Simulation summary

Task: estimate the LAK on r²SCAN geometries result for an O atom (neighbours Ga at 1.87 Å (which has 4 O), In at 2.06 Å (3 O), In at 2.18 Å (5 O); 3.45 Å from the defect) at an O vacancy holding one H (charge 0; as H on metal; the missing O was bonded to 2 In and 1 Zn; nearest metals In at 1.6 Å, Zn at 2.4 Å, In at 2.4 Å, Ga at 3.0 Å and In at 3.7 Å) in low-density non-crystalline InGaZnO4 (mass density 4.75 g/cm³) (remark: a learned potential made the glass; it may ionize in a larger cell; this form is never the stable one in HSE06).
Answer: Ns↑ − Ns↓ in the atom's PAW sphere 0.005 electrons and p-orbital spin population in the atom's PAW sphere 0.045 electrons

Task: estimate the LAK on r²SCAN geometries result for a Ga atom (neighbours O at 1.88, 1.93 and 1.97 Å; H at 1.84 Å; nearest metal Ga at 2.93 Å; 1.84 Å from the defect) with the most spin in its sphere at an O vacancy with one H 3.0 Å away (charge 0; as H on metal; the missing O was bonded to 2 Ga and 2 Zn; the metals nearest to the vacant site are Ga at 1.9 Å, Zn at 2.1 Å, Ga at 2.1 Å, Zn at 3.2 Å and Ga at 3.2 Å) in amorphous ternary oxide containing gallium and zinc in a mole ratio of 2 to 1 (remark: a learned potential made the glass; this form is never the stable one in HSE06).
Answer: Ns↑ − Ns↓ in the atom's PAW sphere 0.121 electrons, p-orbital spin population in the atom's PAW sphere 0.102 electrons and on-site d spin population (PAW sphere) 0.003 electrons